{"compound": "Co4Mn2TiSb3", "space_group": "P3m1", "method": "r2SCAN", "E_f [eV atom⁻¹]": -0.3}
{"compound": "orthorhombic GeS", "space_group": "Pnma", "method": "optB86b-vdW", "E_f [eV atom⁻¹]": -0.3, "lab value": "formation enthalpy -69 kJ/mol (298 K)"}
{"compound": "BiMg2RbTe", "space_group": "Pnma", "method": "r²SCAN+rVV10", "E_f [eV atom⁻¹]": -0.8}
{"compound": "MnHfP", "space_group": "Pnma", "method": "r2SCAN", "E_f [eV atom⁻¹]": -1.0}
{"compound": "AgPd12Ca3", "space_group": "Im-3m", "method": "r2SCAN", "E_f [eV atom⁻¹]": -0.4}
{"compound": "insizwaite (Bi2Pt)", "system": "NSP calculation", "method": "r²SCAN+rVV10", "E_f [eV atom⁻¹]": -0.3}
{"compound": "AuBiO3", "space_group": "Pbcm", "method": "HSE06", "E_f [eV atom⁻¹]": -0.6}
{"compound": "WAgO4", "space_group": "P-1", "method": "r²SCAN+U", "E_f [eV atom⁻¹]": -1.5}
{"compound": "Cu3La4Ge2O6", "space_group": "P-3m1", "method": "r2SCAN", "E_f [eV atom⁻¹]": -2.3}
{"compound": "Tc2MoV", "space_group": "Fm-3m", "method": "r2SCAN", "E_f [eV atom⁻¹]": -0.2}
{"compound": "MoPb12NaS14", "space_group": "R-3", "method": "r²SCAN+rVV10", "E_f [eV atom⁻¹]": -0.7}
{"compound": "MgZr12Al3", "space_group": "Im-3m", "method": "r2SCAN", "E_f [eV atom⁻¹]": -0.2}
{"compound": "AsPS3", "space_group": "P21/c", "method": "HSE06+D3", "E_f [eV atom⁻¹]": -0.2}
{"compound": "Ni", "space_group": "Fm-3m", "system": "no spin", "method": "r2SCAN", "E_f [eV atom⁻¹]": 0.1}
{"compound": "Ti17O32", "space_group": "I-4m2", "method": "r2SCAN", "E_f [eV atom⁻¹]": -3.3}
{"compound": "Zn7Cd4Mg4GeSe16", "space_group": "I-4", "method": "r2SCAN", "E_f [eV atom⁻¹]": -0.9}